Calculated properties

r²SCAN gives chalcopyrite ZnSnAs2 (space group I-42d) (remark: without LO-TO splitting) a highest phonon wavenumber at q = 0 (without LO–TO splitting) of 237 cm^-1.